Computed values

KRbF4 in Cmmm by vdW-DF3-opt2 → calculated electronic band gap 0.00 eV
VCuAl in I4mm by HSE03+SOC → calculated electronic band gap 0.00 eV
rhombohedral SrSb₂SnO₆ in #146, +1.5% [0001] uniaxial strain by evGW@r2SCAN → calculated electronic band gap 5.24 eV
cubic MgZrIrIn in #216, +3% (001) biaxial strain by LDA → calculated electronic band gap 0.71 eV
cubic LiLuPtSn in #216 by HISS+SOC → calculated electronic band gap 1.13 eV
monoclinic ZrTe₂Se in #11 by rVV10 → calculated electronic band gap 0.00 eV
tetragonal Cd₃SnSe₄ in #121, uniaxial ε_[100] = +2%, ε⊥ = 0 by HSEsol → calculated electronic band gap 1.51 eV
cubic MgHfIrGa in #216 by BLYP → calculated electronic band gap 0.00 eV
MgNbPd6 in P4/mmm by r2SCAN → calculated electronic band gap 0.00 eV
orthorhombic WGeSi in #43 by HSE06 → calculated electronic band gap 0.00 eV
spinel magnesium orthogermanate, -3% [001] uniaxial strain by QSGW → calculated electronic band gap 7.54 eV; vs lab value: Mg2GeO4 (spinel, Fd-3m): optical gap = 5.1 eV (film, spectroscopic ellipsometry)
LiMg2AlO4 in I-42m by r2SCAN → calculated electronic band gap 4.93 eV
monoclinic In₄N₃Sb in #6 by r2SCAN → calculated electronic band gap 0.00 eV
hexagonal SrAgP in #194, constrained to the BaAgP lattice by HSEsol → calculated electronic band gap 0.34 eV
trigonal ordered PtS₀.₆SeTe₀.₄ in #156 by HSE06+D3(BJ) (remark: doubtful: it relaxed to a cell whose proportions differ from the given one's by over 8%) → calculated electronic band gap 0.00 eV
antiperovskite ZnCo₃N by HSE06 → calculated electronic band gap 0.00 eV
Mo5NbRh2 in P-4m2 by HSE06 → calculated electronic band gap 0.00 eV
rhombohedral Al₅N₂P₂Sb in #160, constrained to the Ga₅N₂P₂Sb lattice by AM05 → calculated electronic band gap 0.00 eV
ThTlInF6 in P-6, +3% biaxial strain in the (0001) plane, other dimensions held by DD-PBE0 → calculated electronic band gap 4.57 eV
cubic BaLu₂O₄ in #227, constrained to the BaY₂O₄ lattice by HSE06 → calculated electronic band gap 4.31 eV
trigonal TaSn₃S₄Se₄ in #156 by r2SCAN → calculated electronic band gap 0.00 eV
SrLaAsS in R3m, +3.6% shear strain between [11-20] and [0001] by HSE06 → calculated electronic band gap 1.29 eV
monoclinic ordered CuAlSe₁.₅S₀.₅ in #6 by HSE06 → calculated electronic band gap 3.63 eV
orthorhombic magnesium cyanamide (MgCN₂) in #62, at p = 3 GPa by WC → calculated electronic band gap 4.36 eV